Calculated properties

Q: What does r2SCAN-D4/SMD//B3LYP-D4 give for splitting of Si(CH<sub>3</sub>)(OH)<sub>2</sub>–OSiH<sub>3</sub> (a cluster mimicking low-k organosilica) at the Si–O bond by OH⁻ under aqueous conditions (associative pathway, 4 additional explicit waters, etchant concentration 1 mol/L) (remark: this method missed its lab check)?
A: The Gibbs energy change ΔG for forming the prereaction complex from the separated reactants at 25 °C is -19.3 kJ/mol, the relative Gibbs energy of TS1 (Si-O formation, 25 °C, separated reactants taken as zero) is 46.2 kJ/mol, the ΔG(INT) vs. separated reactants (adduct, 25 °C) is 26.2 kJ/mol, the Gibbs free energy change ΔG on going from the separated reactants to the second TS (Si–O scission) at 25 °C is 37.5 kJ/mol and the Gibbs free energy of the product complex relative to the separated reactants at 25 °C is -21.5 kJ/mol.

Q: What does PBE0-D3(BJ) on r2SCAN+rVV10 geometries give for the reaction B-O + H2 → B-H + H-O of one molecule with one B-O bond in borosilicate glass with four B to 15 Si (modelled as Si30B8O72) (at one 1.37 Å bond picked for a low transition state, with the attacked B bonded to 3 O, and the leaving O to 1 B and 1 Si at an angle of 125° to the bond) (remark: barely checked against measurements; the glass is a bond-switching model; probably about 0.2 eV too low, to judge by coupled cluster on molecules; the attacked bond doesn't fully break)?
A: The barrier height ΔE‡ relative to the infinitely separated molecule and glass is 1.80 eV and the activation energy relative to the molecule's lowest-energy state next to the bond is 1.89 eV.

Task: estimate the RPBE on r2SCAN geometries result for interstitially incorporated In in amorphous Pd<sub>80</sub>Si<sub>20</sub> (largest interstitial voids as initial sites, relaxed, arithmetic mean over sites) (remark: the same calculation in r2SCAN missed its lab check; a learned potential made the glass; single hops understate the barrier to diffusion).
Answer: minimum single-hop barrier 0.81 eV

Task: estimate the HISS result for a vacancy–B defect pair (V<sub>C</sub>–B<sub>C</sub>) in cubic carbon in Fd-3m (net spin moment: 1 μB for charge -2, 0 μB for charge -3) (remark: the pair isn't bound at some charges; an unsure charge correction; such values missed their lab check).
Answer: luminescence band width at 0 K for capture of a hole by the defect with charge -3 0.30 eV